First-principles data

Within r2SCAN+rVV10, AlYSr4O6Cl2 (Pmma) is found to have an average volume per atom of 16.4 Å^3/atom.
Within r2SCAN, InYSe2 (R-3m) is found to have a high-frequency dielectric constant ε∞ (r2SCAN) of 8.51.
Within r2SCAN, ThOs2P2 (Pnma) is found to have an enthalpy of formation of -0.90 eV per atom.
Within r2SCAN+U, mercury titanate (HgTiO3) (R-3c) is found to have an enthalpy of formation of -2.10 eV per atom.
Zr2CaO2 (R-3m) was studied in r2SCAN, where its G equals 95 GPa and its elastic modulus equals 236 GPa.
C2A (Ca2Al2O5) (Pmna) was studied in r2SCAN, where its G equals 89 GPa and its elastic modulus equals 223 GPa.
Al4Mg3O9 (P-1) was studied in HSE06, where its calculated electronic band gap equals 6.67 eV.
Within r2SCAN, Ag3BiRu2S6O24 (P-1) is found to have a net magnetic moment μ of 0.00 μ_B/atom.
Ba4AcIn2SnO10 (P4/mmm) was studied in r2SCAN, where its ρ_calc equals 6.98 g/cm3, its formation energy with respect to competing phases equals 37 meV per atom and its cohesion energy equals 5.21 eV per atom.
As measured, YF3 (Pnma) has a density of 5.069 g/cm³ and a cohesive energy of 6.14 eV per atom (heats of formation). Within r2SCAN+rVV10, yttrium trifluoride (YF3) (P-3c1) is found to have a ρ_calc of 5.34 g/cm3, a formation energy with respect to competing phases of 21 meV per atom and a cohesion energy of 6.27 eV per atom.
A (21-31)-oriented surface of CoFe3Zr2 (R-3m) was studied in r2SCAN, where its work function φ equals 3.67 eV.
MoTa7N8 (P-6m2) was studied in PBEsol, where its ρ_calc equals 14.53 g/cm3, its formation energy with respect to competing phases equals 18 meV per atom and its D(EF) equals 0.14 per eV per atom.